tetragonal ordered ZnSe0.8Te0.2 [I-4m2], +2% biaxial strain in the (100) plane; PET-OMAD-S+D3(BJ) (machine-learned potential); volume 23.3 Å³/atom
HfNbTa2Ge2 [Cmcm], at 10 GPa; r2SCAN (remark: without LO-TO splitting); maximum zone-center phonon frequency (no LO-TO splitting) 292 1/cm
trigonal ordered WSe1.5Te0.5 [P3m1], +3% biaxial strain in the (0001) plane; evGW0@r2SCAN; calculated direct band gap 1.209 eV
tetragonal ordered Mo0.5W0.5Ni4 [P4/m]; PBEsol; polycrystalline longitudinal elastic wave velocity vl 5.976 km s⁻¹; S-wave velocity of the polycrystalline material 3.052 km s⁻¹; ΘD (elastic) 454.4 K
tetragonal ScRhPd2 [P4/mmm]; SevenNet-0 (machine-learned potential); elastic stiffness c44 54.87 GPa; Poisson's ratio (Voigt–Reuss–Hill average) 0.383; polycrystalline longitudinal elastic wave velocity vl 4.689 km s⁻¹; S-wave velocity of the polycrystalline material 2.045 km s⁻¹; ΘD (elastic) 273.3 K
LiAl3 [Cmmm]; PBEsol+D3(BJ); N(E) within ~0.2 eV of EF 0.374 states/eV per atom; average electron speed at the Fermi level 10.85 10⁵ m/s
tetragonal ordered AgIn0.5Al0.5Se2 [I-4]; PBEsol; elastic stiffness c33 67.62 GPa; elastic stiffness c44 21.36 GPa; Poisson's ratio (Voigt–Reuss–Hill average) 0.372; polycrystalline longitudinal elastic wave velocity vl 3.811 km s⁻¹; S-wave velocity of the polycrystalline material 1.718 km s⁻¹; ΘD (elastic) 195.6 K
triclinic Al7P4Sb2As [P1]; HSE06; calculated energy gap 1.90 eV
tetragonal InGaAlBP4 [I-4]; r2SCAN+D3(BJ); maximum zone-centre vibrational frequency of the computational cell 620.8 1/cm; mixing enthalpy with respect to I-42m Ga2AlBP4 and I-42m In2AlBP4 5.805 meV atom⁻¹
orthorhombic TiMoN2 [Amm2], on the lattice of WMoN2; PBEsol (remark: doubtful); electrical resistivity at 300 K 36.7 μΩ cm
SiGe [Imm2], -1.6% biaxial strain in the (001) plane; PBEsol; volume 22.0 Å³/atom
D019 MoRh3; PBEsol; minimum optical phonon frequency ω_min at the Γ point (imaginary modes negative) 117.5 1/cm